First-principles data

When the (001) face of Cu2HfS2Se (C2/m) (13.3 Å film) is calculated with HSE06, the ionization energy is 5.05 eV.